compound	symmetry	case	method	remark	result	observed
Mo1 S3 Te1 W1	-	isolated sheet	TPSS	doubtful	E<sub>vac</sub> − E<sub>VBM</sub> 5.90 eV	-
AuAg	-	(11-20) film, about 9 Å thick ({110} on the underlying cubic axes)	DFT-PBEsol	-	electronic DOS in a window of about ±0.2 eV centered on the Fermi energy 0.345 states/eV per atom	-
AgAlS2	P3m1	(11-20) surface, 8.7 Å film	DFT-PBEsol	-	calculated bandgap 1.42 eV	bulk AgAlS2 (chalcopyrite, I-42d): band gap 3.13 eV
Ge2 Pb1 Si1	P-4m2, #115	Sb dopant on a Si site (SbSi), on 1 of 8 sublattice sites	SevenNet-l3i5 (machine-learned potential)	-	energy of substitution 0.27 eV	-
Ga2 In1 N6 Sc3	C2, #5	-	DFT (r2SCAN)	doubtful: it includes the strain energy of another functional's geometry	ScInN<sub>2</sub>–ScGaN<sub>2</sub> mixing energy (C2 endmembers as reference) 15.89 meV per atom	-
Ge1 Pd6 Si2	P-62m, #189	-	DFT-PBEsol	-	enthalpy of formation -0.68 eV per atom	-
As2 Bi1 P1 Pd4 Sr2	P4mm, #99	-	DFT-PBEsol	-	electronic DOS in a window of about ±0.4 eV centered on the Fermi energy 0.453 states/eV per atom	-
TaMoN2	P3m1	-	DFT-PBE	doubtful: it includes the strain energy of another functional's geometry	enthalpy of formation -0.63 eV per atom	-
sodium metathioborate (NaBS<sub>2</sub>)	P2<sub>1</sub>/c, #14	(010) facet, 8.2 Å thick film	RPBE	doubtful: it includes the strain energy of another functional's geometry	γ<sub>surf</sub> 0.28 J/m²	-
O4 Ta1 V1	Cmmm, #65	-	DFT-PBE	doubtful: it includes the strain energy of another functional's geometry	enthalpy of formation -2.64 eV per atom	-
Ge1 Pd1 Pt1 Si1	Pmn2<sub>1</sub>, #31	(100) facet, 3.6 Å thick film	DFT-PBEsol	-	mean NN distance 2.418 angstrom; film thickness (nucleus to nucleus) 2.880 angstrom; smallest interatomic separation 2.379 angstrom	-
Ag2 Ni1 Sn1	P4/nmm, #129	(100) facet, 4.2 Å thick film	DFT-PBE	-	E<sub>vac</sub> − E<sub>F</sub> 4.29 eV	-
N5 Sc3 Y2	I4/mmm, #139	(110) facet, 9.4 Å thick film	DFT-PBE	-	calculated direct band gap 0.152 eV	-
S3 Se1 Sn2	P3m1, #156	neutral S vacancy (VS) (site 1 of 3), 24-atom host supercell	PBE+D3(BJ)	-	average outward relaxation of the first-neighbor shell around the defect 0.021 angstrom; largest host-atom relaxation distance 0.672 angstrom	-
B1 Mg1 Na1 O3	C2/c, #15	Li dopant on a Na site (LiNa), on 1 of 6 sublattice sites	DFT (r2SCAN)	-	calculated width of the largest electronic gap close to E<sub>F</sub> 4.657 eV; calculated energy gap between occupied and unoccupied states 4.657 eV	-
brucite H<sub>2</sub>MgO<sub>2</sub>	-	isolated sheet, 2L	rVV10	-	conduction band minimum below the vacuum level 1.24 eV	-